Q: What does HSE06 on r2SCAN geometries give for an O atom (bonded to 2 In and 1 Ga at 1.84 to 2.10 Å) in underdense amorphous InGaZnO4 of density 5.53 g/cm³ (defect-free, melt-quenched sample 3) (remark: such values missed their lab check; a learned potential made the glass)?
A: The oxygen-17 quadrupolar coupling C_Q is 6.29 MHz.